DD-PBE0 on HSE06 geometries predicts that silicon-site scandium next to silicon-site magnesium in 4H-SiC (space group #186) (4H polytype, charge 0, spin 3/2, on the hexagonal site of Si and the quasi-cubic site of Si, about Cs symmetry, nucleus: Si with 4 C at 1.82 to 1.89 Å, 1.82 Å from the atom with the most spin, mean of 2 alike) (remark: the ground state is unsure; the isotropic part lacks core polarization) has an A_iso(²⁹Si) of 8.78 MHz and a ²⁹Si dipolar hyperfine coupling T (A∥ = a_iso + 2T) of 0.18 MHz.